- OH-covered Cu2O(100) (5.6 bridging OH per nm²), a model for native Cu oxide, reaction O-H* + AlMe2(OiPr) → O-AlMe2* + iPrOH (AlMe2(OiPr) = isopropoxodimethylaluminium), 10 Pa gas pressure, 1.43 nm² cell: transition-state theory on rev-vdW-DF2//r2SCAN+rVV10 (remark: this method missed its lab check on sticking probabilities; includes a rearrangement of the surface) base-10 logarithm of the per-site net rate in s⁻¹ at 150 °C, assuming no competing reactions 4.4, base-10 logarithm of the per-site net rate in s⁻¹ at 250 °C, assuming no competing reactions 4.3, base-10 logarithm of the per-site net rate in s⁻¹ at 350 °C, assuming no competing reactions 4.3, base-10 logarithm of the per-site net rate in s⁻¹ at 450 °C, assuming no competing reactions 4.1
- amorphous Al2O3 with 7.2 OH per nm², reaction O-H* + WCl5 → O-WCl4* + HCl at a full inhibitor layer of aniline (bound by aniline + OH* → C6H6N* + H2O; 4.5 per nm²), 1.11 nm² cell, gas at 10 Pa: transition-state theory on HSE06-D3(BJ)//r2SCAN+rVV10 (remark: not checked against measurements; from a constrained structure, not a true saddle; its electronic state is in doubt; one patch of a glass that a learned potential made; the final products' energy is unknown; the slab has a lower form; with estimated vibrations) base-10 logarithm of the per-site net rate in s⁻¹ at 250 °C, assuming no competing reactions -25.7, base-10 logarithm of the per-site net rate in s⁻¹ at 400 °C, assuming no competing reactions -20.1, base-10 logarithm of the per-site net rate in s⁻¹ at 550 °C, assuming no competing reactions -16.5
- a-SiO2 (4.1 OH/nm²), reaction [C2F3O2]* + HfCl4 → Cl* + [C2F3O2]HfCl3 at a full inhibitor layer of CF3COOH (bound by CF3COOH + OH* → C2O2F3* + H2O; 3.4 per nm²), less one molecule per cell,, 10 Pa gas pressure, 1.45 nm² cell: transition-state theory on optB88-vdW//r2SCAN+rVV10 (remark: not checked against measurements; one patch of a glass that a learned potential made; the slab has a lower form; with estimated vibrations) base-10 logarithm of the per-site net rate in s⁻¹ at 150 °C, assuming no competing reactions -4.4, base-10 logarithm of the per-site net rate in s⁻¹ at 250 °C, assuming no competing reactions -3.7, base-10 logarithm of the per-site net rate in s⁻¹ at 350 °C, assuming no competing reactions -3.2
- clean Ru(0001), reaction HfCl4 → HfCl3* + Cl* at a full inhibitor layer of CF3COOH (bound by CF3COOH → C2O2F3* + ½ H2; 6.3 per nm²), less one molecule per cell,, 10 Pa gas pressure, 1.57 nm² cell: transition-state theory on r2SCAN+rVV10 (remark: not checked against measurements; from a constrained structure, not a true saddle; includes a rearrangement of the surface; the inhibitors move aside, over an unknown barrier; the top may be a constrained point on the way into the layer; with estimated vibrations) base-10 logarithm of the per-site net rate in s⁻¹ at 150 °C, assuming no competing reactions -3.8, base-10 logarithm of the per-site net rate in s⁻¹ at 250 °C, assuming no competing reactions -3.0, base-10 logarithm of the per-site net rate in s⁻¹ at 350 °C, assuming no competing reactions -2.5
- hydroxylated (-111) surface of monoclinic ZrO2, with 4.5 bridging OH groups per nm², reaction O-H* + SiMe2(NMe2)2 → O-SiMe2(NMe2)* + HNMe2 (SiMe2(NMe2)2 = bis(dimethylamino)dimethylsilane), 10 Pa gas pressure, 1.33 nm² cell: transition-state theory on rev-vdW-DF2//r2SCAN+rVV10 (remark: this method missed its lab check on sticking probabilities; includes a rearrangement of the surface) base-10 logarithm of the per-site net rate in s⁻¹ at 150 °C, assuming no competing reactions 0.2, base-10 logarithm of the per-site net rate in s⁻¹ at 250 °C, assuming no competing reactions -0.5, base-10 logarithm of the per-site net rate in s⁻¹ at 350 °C, assuming no competing reactions -0.9, base-10 logarithm of the per-site net rate in s⁻¹ at 450 °C, assuming no competing reactions -1.2
- clean Cu(111), reaction [C6H13S]* + Ru(EtCp)2 → EtCp* + [C6H13S]Ru(EtCp) (Ru(EtCp)2 = bis(ethylcyclopentadienyl)ruthenium) at a full inhibitor layer of hexanethiol (bound by HexSH → C6H13S* + ½ H2; 6.1 per nm²), 10 Pa gas pressure, 1.48 nm² cell: transition-state theory on r2SCAN+rVV10 (remark: not checked against measurements; a structure isn't fully relaxed; an inhibitor lifts off the surface, over an unknown barrier; from a constrained structure, not a true saddle; its electronic state is in doubt; the final products' energy is unknown; with estimated vibrations) base-10 logarithm of the per-site net rate in s⁻¹ at 150 °C, assuming no competing reactions -79.0, base-10 logarithm of the per-site net rate in s⁻¹ at 250 °C, assuming no competing reactions -64.0, base-10 logarithm of the per-site net rate in s⁻¹ at 350 °C, assuming no competing reactions -53.8
- bare a-HfO2, reaction [C2H6N]* + MoCl5 → Cl* + [C2H6N]MoCl4* at a full inhibitor layer of (dimethylamino)trimethylsilane (bound by SiMe3(NMe2) → SiC3H9* + C2H6N*; 0.8 per nm²), 10 Pa gas pressure, 1.19 nm² cell: transition-state theory on r2SCAN+rVV10 (remark: not checked against measurements; from a constrained structure, not a true saddle; one patch of a glass that a learned potential made; the true top may be higher; with estimated vibrations) base-10 logarithm of the per-site net rate in s⁻¹ at 250 °C, assuming no competing reactions -5.6, base-10 logarithm of the per-site net rate in s⁻¹ at 400 °C, assuming no competing reactions -1.4, base-10 logarithm of the per-site net rate in s⁻¹ at 550 °C, assuming no competing reactions 0.8
- amorphous Si3N4 with 4.3 NH2 and 4.3 NH per nm², reaction N-H* + Ru(EtCp)(NC4H4) → N-Ru(NC4H4)* + EtCpH (Ru(EtCp)(NC4H4) = (ethylcyclopentadienyl)(pyrrolyl)ruthenium), 1.16 nm² cell, gas at 10 Pa: transition-state theory on HSE06-D3(BJ)//r2SCAN+rVV10 (remark: r2SCAN+rVV10 missed its lab check on sticking probabilities; a structure isn't fully relaxed; its edge-sharing tetrahedra may be unusually reactive; one patch of a glass that a learned potential made; the product can fall back, so it assumes a further step that takes 1 s; the slab has a lower form; with estimated vibrations) base-10 logarithm of the per-site net rate in s⁻¹ at 150 °C, assuming no competing reactions -25.3, base-10 logarithm of the per-site net rate in s⁻¹ at 250 °C, assuming no competing reactions -23.3, base-10 logarithm of the per-site net rate in s⁻¹ at 350 °C, assuming no competing reactions -21.0, base-10 logarithm of the per-site net rate in s⁻¹ at 450 °C, assuming no competing reactions -17.8
- clean W(110), reaction [C4H11O3Si]* + Mo(CO)6 → [C4H11O3Si]Mo(CO)5* + CO at a full inhibitor layer of butyltrihydroxysilane (bound by Si(nBu)(OH)3 → SiC4H11O3* + ½ H2; 5.4 per nm²), less one molecule per cell,, 10 Pa gas pressure, 1.48 nm² cell: transition-state theory on r2SCAN+rVV10 (remark: not checked against measurements; from a constrained structure, not a true saddle; the reference layer relaxed to a lower form; the separated products may be too high; the top may be a constrained point on the way into the layer; with estimated vibrations) base-10 logarithm of the per-site net rate in s⁻¹ at 150 °C, assuming no competing reactions -27.7, base-10 logarithm of the per-site net rate in s⁻¹ at 250 °C, assuming no competing reactions -22.9, base-10 logarithm of the per-site net rate in s⁻¹ at 350 °C, assuming no competing reactions -19.6
- Si(100)-(2×1), with one H on each dimer atom, reaction Si-H* + Ge2H6 → Si-GeH2(GeH3)* + H2, 1.18 nm² cell, gas at 10 Pa: transition-state theory on rev-vdW-DF2//r2SCAN+rVV10 (remark: this method missed its lab check on sticking probabilities; an upper limit; with estimated vibrations) base-10 logarithm of the per-site net rate in s⁻¹ at 150 °C, assuming no competing reactions -19.5, base-10 logarithm of the per-site net rate in s⁻¹ at 250 °C, assuming no competing reactions -15.6, base-10 logarithm of the per-site net rate in s⁻¹ at 350 °C, assuming no competing reactions -12.9, base-10 logarithm of the per-site net rate in s⁻¹ at 450 °C, assuming no competing reactions -10.9
- pristine (100) surface of TiN, reaction Mo(cht)(CO)3 → Mo(cht)(CO)2* + CO* (Mo(cht)(CO)3 = tricarbonyl(cycloheptatriene)molybdenum), 10 Pa gas pressure, 1.16 nm² cell: transition-state theory on rev-vdW-DF2//r2SCAN+rVV10 (remark: this method missed its lab check on sticking probabilities; the adsorbed molecule has a nearly broken bond; the product can fall back, so it assumes a further step that takes 1 s) base-10 logarithm of the per-site net rate in s⁻¹ at 150 °C, assuming no competing reactions -2.7, base-10 logarithm of the per-site net rate in s⁻¹ at 250 °C, assuming no competing reactions 0.2, base-10 logarithm of the per-site net rate in s⁻¹ at 350 °C, assuming no competing reactions 1.3, base-10 logarithm of the per-site net rate in s⁻¹ at 450 °C, assuming no competing reactions -0.4
- 4H-SiC(0001), with one OH on each top Si atom, reaction O-H* + MoO2Cl2 → O-MoOCl2(OH)*, 0.98 nm² cell, gas at 10 Pa: transition-state theory on r2SCAN+rVV10 (remark: this method missed its lab check on sticking probabilities; a higher saddle may lie on the way; a lower path may exist; an unconfirmed saddle; on the hexagonally stacked one of this polytype's two terraces; the product can fall back, so it assumes a further step that takes 1 s; with estimated vibrations) base-10 logarithm of the per-site net rate in s⁻¹ at 150 °C, assuming no competing reactions -14.8, base-10 logarithm of the per-site net rate in s⁻¹ at 250 °C, assuming no competing reactions -13.1, base-10 logarithm of the per-site net rate in s⁻¹ at 350 °C, assuming no competing reactions -13.4, base-10 logarithm of the per-site net rate in s⁻¹ at 450 °C, assuming no competing reactions -13.6
- clean Mo(110), reaction GaMe3 → C3H8Ga* + H* (by C-H scission; GaMe3 = trimethylgallium) at a full inhibitor layer of butanethiol (bound by BuSH → C4H9S* + ½ H2; 5.9 per nm²), 10 Pa gas pressure, 1.54 nm² cell: transition-state theory on optB88-vdW//r2SCAN+rVV10 (remark: not checked against measurements; an unconfirmed saddle; assumes that the H is carried off; with estimated vibrations) base-10 logarithm of the per-site net rate in s⁻¹ at 150 °C, assuming no competing reactions -27.8, base-10 logarithm of the per-site net rate in s⁻¹ at 250 °C, assuming no competing reactions -22.8, base-10 logarithm of the per-site net rate in s⁻¹ at 350 °C, assuming no competing reactions -19.3
- clean Pt(111), reaction [C6H7N]* + Ru(tmm)(CO)3 → [C6H7N]Ru(tmm)(CO)2* + CO (Ru(tmm)(CO)3 = tricarbonyl(trimethylenemethane)ruthenium) at a full inhibitor layer of aniline (bound by aniline → aniline*; 1.8 per nm²), 10 Pa gas pressure, 1.67 nm² cell: transition-state theory on rev-vdW-DF2//r2SCAN+rVV10 (remark: not checked against measurements; a spectator ligand has slipped on or left its metal; an unconfirmed saddle; the product can fall back, so it assumes a further step that takes 1 s; the separated products may be too high; with estimated vibrations) base-10 logarithm of the per-site net rate in s⁻¹ at 150 °C, assuming no competing reactions -1.5, base-10 logarithm of the per-site net rate in s⁻¹ at 250 °C, assuming no competing reactions -1.3, base-10 logarithm of the per-site net rate in s⁻¹ at 350 °C, assuming no competing reactions -2.2
- a-InGaZnO4 (6.9 OH/nm²), reaction [C6H6N]* + HfCl4 → Cl* + [C6H6N]HfCl3 at a full inhibitor layer of aniline (bound by aniline + OH* → C6H6N* + H2O; 4.3 per nm²), 10 Pa gas pressure, 1.16 nm² cell: transition-state theory on r2SCAN+rVV10 (remark: not checked against measurements; one patch of a glass that a learned potential made; the slab has a lower form; with estimated vibrations) base-10 logarithm of the per-site net rate in s⁻¹ at 150 °C, assuming no competing reactions -9.5, base-10 logarithm of the per-site net rate in s⁻¹ at 250 °C, assuming no competing reactions -7.9, base-10 logarithm of the per-site net rate in s⁻¹ at 350 °C, assuming no competing reactions -6.8
- a-Ta2O5 (4.7 OH/nm²), reaction [C2H5O]* + Ru(tmm)(CO)3 → [C2H5O]Ru(tmm)(CO)2* + CO (Ru(tmm)(CO)3 = tricarbonyl(trimethylenemethane)ruthenium) at a full inhibitor layer of ethanol (bound by EtOH + OH* → C2H5O* + H2O; 4.7 per nm²), less one molecule per cell,, 10 Pa gas pressure, 1.27 nm² cell: transition-state theory on ωB97M-V//r2SCAN+rVV10 (remark: not checked against measurements; an unconfirmed saddle; one patch of a glass that a learned potential made; the slab has a lower form; with estimated vibrations) base-10 logarithm of the per-site net rate in s⁻¹ at 150 °C, assuming no competing reactions -13.3, base-10 logarithm of the per-site net rate in s⁻¹ at 250 °C, assuming no competing reactions -11.0, base-10 logarithm of the per-site net rate in s⁻¹ at 350 °C, assuming no competing reactions -9.5